Computed values

| Crystal | Space group | System | Theory | Remark | Surface energy per unit area [J/m^2] |
|---|---|---|---|---|---|
| indium(III) antimonide-I | - | (210) slab | r2SCAN+rVV10 | - | 0.7 |
| rhenium diboride | R$\bar{3}$m | (10$\bar{1}$1) slab | DFT (r2SCAN) | - | 2.6 |
| ordered Ge$_{0.5}$Si$_{0.5}$ | R$\bar{3}$m | (0001) slab | DFT (r2SCAN) | - | 1.4 |
| KCuSc$_2$S$_4$ | R3m | (0001) slab | r2SCAN+rVV10 | may be polar | 1.2 |